DFT results

Formula & Symmetry & Case & Method & Remark & Result \\
\hline
V8Cr & I4/mmm & - & HSE & doubtful: it includes the strain energy of another functional's geometry & enthalpy of formation 0.1 eV per atom \\
bismuth selenide (Bi$_{3}$Se$_{4}$) & R$\bar{3}$m, #166 & gallium substitutional on bismuth (GaBi) (site 2 of 2), substitution level 1/12 & r²SCAN+rVV10 & doubtful: it includes the strain energy of another functional's geometry & energy of substitution -0.5 eV \\
V$_{3}$SiC & Pnma, #62 & (001) facet, 16.7 Å thick film & HSE & - & work function φ 4.2 eV \\
Ba$_{6}$Ni$_{2}$SiO$_{7}$ & P1, #1 & two solute atoms far from each other & HSE & - & shortest Si···Si pair distance d$_{min}$ 2.253 Å \\
vanadium boride (V$_{3}$B$_{2}$) & P4/mbm, #127 & silver substitutional on vanadium (Ag$_{\mathrm{V}}$) (6-fold site), substitution level 1/18 & GGA-PBEsol & - & energy of substitution 4.7 eV \\
Cd$_{3}$ZnS$_{3}$Te & P1, #1 & silver substitutional on cadmium (AgCd) (site 2 of 6), substitution level 1/12 & PET-OMat-S (machine-learned potential) & - & energy of substitution 1.1 eV \\
Pt4In & C2/c & - & GGA-PBEsol & doubtful: it relaxed to a cell whose proportions differ from the given one's by over 8% & average DOS within approximately ±0.4 eV of the Fermi level 0.626 states/eV per atom \\
Bi$_{2}$Se$_{2}$Te & - & sulfur substitutional on selenium (SSe) (6-fold site) in a sheet, substitution level 1/14 & r²SCAN & doubtful & conduction band minimum below the vacuum level 4.5 eV \\
lithium barium copper phosphide (LiBa$_{2}$CuP$_{2}$) & P$\bar{6}$m2, #187 & (11$\bar{2}$0) facet, 4.3 Å thick film & r²SCAN+D3(BJ) & - & IP 2.1 eV \\
BaIr2In9 & P6/mmm & Sn substituting for In (10-fold site), 1 in 18 & HSE & - & average DOS within approximately ±0.4 eV of the Fermi level 0.207 states/eV per atom \\
barium calcium tantalum oxide (Ba$_{4}$CaTa$_{3}$O$_{12}$) & Im$\bar{3}$m, #229 & - & HSE & - & bulk elastic modulus 154 GPa \\
Co3AuSb12 & R-3 & neutral Co vacancy, 32-atom cell, from the pure elements & PET-OMat-S (machine-learned potential) & - & energy of formation 1.6 eV \\
niobium selenide (Nb$_{2}$Se$_{3}$) & - & sheet & GGA-PBEsol & doubtful & work function φ 5.2 eV \\
Sn$_{5}$Ge$_{6}$Si$_{5}$ & P3m1, #156 & neutral germanium vacancy defect (VGe) (site 1 of 6), supercell of 64 atoms & r²SCAN+D3(BJ) & - & average DOS within approximately ±0.4 eV of the Fermi level 0.131 states/eV per atom \\
intermetallic Ti$_{4}$Nb$_{2}$Mo & P$\bar{1}$, #2 & (001) facet, 18.1 Å thick film & BLYP & - & work function φ 3.1 eV \\
intermetallic V$_{5}$Ga$_{3}$ & I$\bar{4}$m2, #119 & (100) facet, 9.1 Å thick film & r²SCAN & - & computed energy gap 0.0 eV \\
GeBi$_{2}$S$_{2}$Te$_{2}$ & R3m, #160 & cadmium substitutional on bismuth (CdBi) (site 1 of 2), substitution level 1/8 & r²SCAN+rVV10 & - & computed largest gap near E$_{F}$ 0.739 eV; computed HOMO-LUMO gap 0.000 eV \\
lithium rhodium fluoride (LiRhF$_{6}$) & R$\bar{3}$, #148 & iridium substitutional on rhodium (IrRh), substitution level 1/4 & GGA-PBEsol & doubtful: two programs disagree under PBEsol & energy of substitution 0.0 eV \\
hafnium antimonide (HfSb$_{2}$) & I4/mcm, #140 & (101) facet, 11.3 Å thick film & optB88-vdW & doubtful: it includes the strain energy of another functional's geometry & surface energy 1.1 J/m² \\
strontium magnesium iridium antimonide (Sr$_{2}$MgIr$_{3}$Sb$_{4}$) & P$\bar{4}$m2, #115 & - & rMS-RPBEl & - & average DOS within approximately ±0.4 eV of the Fermi level 0.510 states/eV per atom \\
Hf$_{3}$Zr$_{3}$C$_{4}$N$_{2}$ & P$\bar{3}$m1, #164 & sulfur substitutional on nitrogen (SN), substitution level 1/6 & HSE & - & energy of substitution 1.4 eV \\
In$_{5}$Ga$_{3}$As$_{5}$Sb$_{3}$ & Cm, #8 & - & LC-ωPBE & doubtful: the cell isn't fully relaxed & computed largest gap near E$_{F}$ 3.640 eV; computed HOMO-LUMO gap 3.640 eV \\
tungsten selenide (WSe$_{2}$) & P$\bar{6}$m2, #187 & neutral tungsten vacancy defect (VW) (site 2 of 3), supercell of 36 atoms & r²SCAN+rVV10 & doubtful: the moment doesn't fit the electron count, so bands are partly filled on this k-mesh & net magnetic moment of the simulation cell (spin only) 0.629 μB; largest local spin magnetic moment μ$_{spin}$ 0.087 μB \\
intermetallic Y$_{6}$RuRh$_{5}$ & Cmmm, #65 & (010) facet, 7.2 Å thick film & SOGGA & - & average DOS within approximately ±0.2 eV of the Fermi level 0.699 states/eV per atom \\